melt-quenched amorphous InGaZnO4 (quench rate 3 K/ps), In atom (bonded to 5 O; 3.41 Å from the defect) at interstitial H (charge -1; as a hydroxyl; nearest metals Ga at 2.4 Å, Ga at 2.4 Å, In at 2.6 Å, In at 2.7 Å and In at 2.9 Å) by HSE06 on r2SCAN geometries (remark: such values missed their lab check, which had only other elements; a learned potential made the glass; metals trap two of the electrons, and in HSE06 such forms are almost never as stable as charge +1) → ¹¹⁵In quadrupolar coupling constant C_Q 306 MHz